With DFT (r2SCAN), we obtain for an In atom (neighbours O at 2.17, 2.18, 2.20, 2.24 and 2.26 Å; nearest metal In at 3.17 Å; 1.98 Å from the defect) at an O vacancy (charge +1; the missing O was bonded to 3 In; nearest metals In at 1.9 Å, In at 2.0 Å, In at 2.9 Å, In at 3.6 Å and In at 3.7 Å) in amorphous In$_{2}$O$_{3}$ (remark: not checked against measurements; a learned potential made the glass; it may ionize in a larger cell; this method's Ga and In couplings were 30 to 70% too small in two measured radicals; the isotropic part lacks core polarization; this form is never the stable one in HSE06) an isotropic hyperfine interaction with the indium-115 nucleus of 1369 MHz, a weakest principal hyperfine coupling to the indium-115 nucleus of 1330 MHz, a principal ¹¹⁵In hyperfine coupling constant of intermediate magnitude of 1334 MHz and a ¹¹⁵In A-tensor principal value (largest by absolute value) of 1441 MHz. Calculations on dissociative ionization of gaseous SrS by electron impact to give Sr + S⁺ + 2 e⁻ with PBE0-D3(BJ)//ωB97X-D3(BJ) (remark: not checked against measurements) yield a reaction threshold energy from thermochemistry at 0 K of 14.06 eV. With r2SCAN+rVV10, we obtain for isolated Al adatom on an unsupported 1T-ZrSe$_{2}$ monolayer (remark: such values missed their lab check) a (+/2+) charge transition level above the VBM of 0.22 eV, a (+/2+) charge transition level below the CBM of 0.62 eV and a (+2/+1) charge transition level relative to the vacuum level of -5.76 eV. With optB88-vdW//rev-vdW-DF2, we obtain for the decomposition of chemisorbed or physisorbed AlHI$_{2}$ to surface-bound AlI$_{2}$ and H on Al/Ir-terminated IrAl(110) (remark: the same calculation in rev-vdW-DF2 missed its lab check) an apparent activation energy relative to the gas-phase reactant of -3.01 eV. With PBE0-D3(BJ)//ωB97X-D3(BJ), we obtain for the gas-phase dissociative electron attachment e⁻ + Zr(OiPr) → Zr + OiPr⁻ (remark: not checked against measurements; an atom's spin-orbit lowering may be too small) a reaction threshold energy from thermochemistry at 0 K of 3.19 eV. With HSE06 on r2SCAN+rVV10 geometries, we obtain for calcium- and titanium-codoped wurtzite AlN, with 12.5% and 12.5% of cation sites occupied, respectively (stress-free, one quasi-random Al36Ca6Ti6N48 cell, uniform polarization reversal through the layered hexagonal structure) a theoretical bandgap (at the transition state) of 2.06 eV. With ωB97M-V/SMD//B3LYP-D4, we obtain for the aqueous cleavage of the Sn-O bond of Sn(OH)3-OZn(OH)(H2O)2 (a cluster model of an oxide of In, Ga, Zn or Sn, such as IGZO or ITO) by OH⁻ (3 further explicit waters, etchant at 1 mol/L, hydrolysis) (remark: this method missed its lab check; includes the metal's uptake of water; the metal may hold too few waters; forms with a further bridge, which can be much lower, were left out) a free energy of the pre-reaction complex with respect to the isolated reactants at 25 °C of -129.0 kJ/mol, a free energy change from the separate reactants to the Sn-O bond-breaking transition state at 25 °C of -73.6 kJ/mol and a ΔG of the product complex vs. separated reactants (25 °C) of -112.4 kJ/mol. With DFT (r2SCAN), we obtain for the Al adatom on Al/Y-terminated D019 Al3Y(0001) (ideal cut) (remark: this method missed its lab check on pure metals' adatoms; this ideal face wouldn't be stable in equilibrium) an activation energy for migration of 0.82 eV. With DFT (LDA), we obtain for calcium- and silicon-codoped wurtzite AlN, with 8.33% and 8.33% of cation sites occupied, respectively ((0001) film at +3% biaxial strain, one quasi-random Al40Ca4Si4N48 cell, single domain) (remark: not checked against measurements) an elastic stiffness coefficient c11 (Voigt notation) of 302 GPa, an elastic stiffness coefficient c12 (Voigt notation) of 102 GPa, an elastic stiffness coefficient c13 (Voigt notation) of 113 GPa, an elastic stiffness coefficient c33 (Voigt notation) of 245 GPa and an elastic stiffness coefficient c44 (Voigt notation) of 112 GPa. With PBEsol on HSE06 geometries, we obtain for a Pt–C defect pair (Pt$_{Si}$–C$_{Si}$) in diamond cubic silicon (charge -1, spin 1/2, about Cs symmetry, nucleus: Si with 4 Si at 2.35 to 2.39 Å, 5.44 Å from the atom with the most spin) (remark: the isotropic part lacks core polarization) an A$_{iso}$(²⁹Si) of -51.0 MHz and a b(²⁹Si) (A∥ = a + 2b) of -1.19 MHz. With DFT-PBEsol, we obtain for Cr at the Σ7 (21-30)[0001] symmetric tilt grain boundary in hcp Ru (one solute atom per 0.61 nm²) (remark: only its sign in r2SCAN was checked against measurements; the host has moments that may be an artifact) a Rice-Wang change in work of separation per solute atom, solute left in its as-cleaved position (negative if embrittling) of -0.19 eV. With harmonic transition-state theory on optB88-vdW//rev-vdW-DF2, we obtain for the elementary step SiH$_{3}$SiH$_{2}$* + * → SiH$_{3}$* + SiH$_{2}$* on Si-terminated TiSi$_{2}$(111) in the C54 phase (remark: the same calculation in rev-vdW-DF2 missed its lab check on barriers) a log10 k$_{fwd}$ (s⁻¹) at 200 °C of 9.9, a log10 k$_{fwd}$ (s⁻¹) at 300 °C of 10.4, a log10 k$_{fwd}$ (s⁻¹) at 400 °C of 10.7 and a log10 of the backward rate constant in site⁻¹ s⁻¹ at 300 °C and unit coverages of 9.8.